| Compound | Symmetry | System | Method | Remark | Result |
|---|---|---|---|---|---|
| HfTaC2 | #123 | at 10 GPa | GGA-PBE | - | lowest Γ-point phonon frequency excluding acoustic modes (imaginary reported as negative) 165.6 cm^-1 |
| GaSn2 | #225 | - | CHGNet 0.3.0 (machine-learned potential) | - | c11 36.13 GPa; c12 37.75 GPa; c44 -1.97 GPa |
| Li2BiNbO6 | #146 | - | r²SCAN | doubtful: it includes the strain energy of another functional's geometry | E_f -2.09 eV atom⁻¹ |
| CaFeIn4 | #63 | - | GGA-PBE | - | largest on-site spin moment 2.250 μB |